First-principles data

Q: What does HISS give for H interstitial near the interfaces of Hf0.5Zr0.5O2 on SiO2 on Si(001) (at 0.7 Å from interface 2 into a-SiO2 (first a-SiO2/Hf0.5Zr0.5O2 interface), q = +1: bonded to 1 O, q = -1: bonded to 1 Hf) (remark: one site in one model; one charge is only metastable; the H stays a proton, with its electrons on the stack's own atoms; the same calculation in HSE06 missed its lab check)?
A: The (+1/0) charge transition level above the Si VBM is 2.82 eV.

Task: estimate the HISS result for V_O + H near the SiO2/Si(001) interface (a-SiO2 side of interface 1, d = 1.1 Å) (remark: one site in one model; one charge is only metastable; the passivant doesn't stay bonded at the defect; the same calculation in HSE06 missed its lab check).
Answer: (+3/+1) charge transition level above the Si VBM -1.26 eV